{"formula": "Zr4AsTe5", "sg": "Cm, no. 8", "xc": "r2SCAN+rVV10", "bulk modulus B [GPa]": 56}
{"formula": "ThIr3", "sg": "Pm-3m", "xc": "r2SCAN", "bulk modulus B [GPa]": 227}
{"formula": "In4BiAs3", "sg": "P-43m", "xc": "r2SCAN+rVV10", "crystallographic density Dx [g/cm^3]": 6.10, "energy above the lowest-energy combination of other phases [meV atom⁻¹]": 37, "cohesive energy [eV/atom]": 3.03, "total DOS at the Fermi energy [per eV per atom]": 0.00}
{"formula": "L10 NiPt", "sg": "P4/mmm", "case": "no spin", "xc": "r2SCAN", "volume per atom [Å³/atom]": 12.9}
{"formula": "InIrO4", "sg": "P21/c, no. 14", "xc": "r2SCAN", "crystal elongation from the Wulff construction": 1.42, "equilibrium morphology flatness": 1.02, "percentage of total facet area from the dominant form in the equilibrium morphology [%]": 56, "average surface energy of the equilibrium crystal shape [J m-2]": 1.309, "E_form (5 nm NP) [eV/atom]": -1.093, "Wadell sphericity of the Wulff polyhedron": 0.88}
{"formula": "Ti2V2C3", "sg": "C2/m, no. 12", "case": "C self-interstitial", "xc": "r2SCAN", "C–host binding energy for a single guest atom [eV]": 0.49, "relaxation volume Ω_rel of an interstitial carbon atom [Å3]": -0.2, "net cell magnetic moment change ΔM for one added C atom [Bohr magnetons]": 0.00}
{"formula": "Na2MnCr2O6(001) surface", "sg": "Cmcm, no. 63", "xc": "r2SCAN+U", "remark": "may be polar", "E_surf [J m-2]": 1.75}
{"formula": "BaCu3Al2", "sg": "Cmmm, no. 65", "xc": "r2SCAN", "crystallographic density Dx [g/cm^3]": 5.72, "energy above the lowest-energy combination of other phases [meV atom⁻¹]": 131, "cohesive energy [eV/atom]": 3.61, "total DOS at the Fermi energy [per eV per atom]": 0.45}
{"formula": "NaFe(SO4)F", "sg": "C2/c, no. 15", "xc": "r2SCAN+U", "volume per atom [Å³/atom]": 12.0}
{"formula": "Ga2SnTe", "sg": "I-42d, no. 122", "xc": "r2SCAN", "net spin moment [Bohr magnetons per atom]": 0.00}
{"formula": "SrSn", "sg": "Cmcm, no. 63", "xc": "r2SCAN", "bulk modulus B [GPa]": 36}
{"formula": "CsAuTe2Se", "sg": "C2/c, no. 15", "xc": "G0W0 with spin-orbit coupling", "calculated Eg [eV]": 1.41}
{"formula": "V4GaGeC2", "sg": "P-6m2, no. 187", "case": "He interstitial defect", "xc": "r2SCAN", "He–host binding energy for a single guest atom [eV]": -3.92, "relaxation volume Ω_rel of an interstitial helium atom [Å3]": 7.6, "net cell magnetic moment change ΔM for one added He atom [Bohr magnetons]": 0.00}
{"formula": "BaYCuSe3", "sg": "Cmcm, no. 63", "xc": "the study of doping limits (r2SCAN, against HSE06's band edges)", "n-type doping limit below the CBM [eV]": 0.49, "p-type pinning level E_pin − E_VBM [eV]": -0.46, "minimum of the electron and hole doping limits [eV]": -0.46}
{"formula": "Cu2BeSnTe4", "sg": "I-4, no. 82", "xc": "HSE06", "E_form [eV/atom]": -0.32}
{"formula": "Sc3Ge4", "sg": "Cmcm, no. 63", "case": "B interstitial defect", "xc": "r2SCAN", "B–host binding energy for a single guest atom [eV]": -0.92, "relaxation volume Ω_rel of an interstitial boron atom [Å3]": 3.5, "net cell magnetic moment change ΔM for one added B atom [Bohr magnetons]": 0.00}
{"formula": "ThMnAl", "sg": "Imma, no. 74", "xc": "r2SCAN", "calculated Eg [eV]": 0.00}
{"formula": "AlVO3", "sg": "R3c, no. 161", "xc": "r2SCAN+rVV10", "crystallographic density Dx [g/cm^3]": 4.53, "energy above the lowest-energy combination of other phases [meV atom⁻¹]": 60, "cohesive energy [eV/atom]": 6.42}
{"formula": "Ti2SiN", "sg": "P63/mmc, no. 194", "case": "neutral vacancy on the N sublattice", "xc": "r2SCAN", "change in total cell magnetization due to one vacancy [Bohr magnetons]": 0.00}
{"formula": "PtAl5", "sg": "I4/mcm, no. 140", "xc": "r2SCAN", "shear modulus of elasticity [GPa]": 64, "elastic modulus (E) [GPa]": 162}
{"formula": "Ni3Cu7", "sg": "R-3m, no. 166", "xc": "r2SCAN", "crystallographic density Dx [g/cm^3]": 9.28, "energy above the lowest-energy combination of other phases [meV atom⁻¹]": 11, "cohesive energy [eV/atom]": 4.10, "total DOS at the Fermi energy [per eV per atom]": 0.48}
{"formula": "CaCu4Zn8", "sg": "I4/mmm, no. 139", "xc": "r2SCAN", "volume per atom [Å³/atom]": 14.4}
{"formula": "ThMn3Al2(110) surface", "sg": "Cmmm, no. 65", "xc": "r2SCAN", "remark": "on the Mn side of (110), next to Al, Mn and Th", "dissociative chemisorption energy of N2 with fragments on neighbouring sites at the r²SCAN level [eV]": -3.52}
{"formula": "Li2Sm2Zn15", "sg": "R-3m, no. 166", "xc": "r2SCAN", "crystallographic density Dx [g/cm^3]": 7.18, "energy above the lowest-energy combination of other phases [meV atom⁻¹]": -7, "total DOS at the Fermi energy [per eV per atom]": 0.36}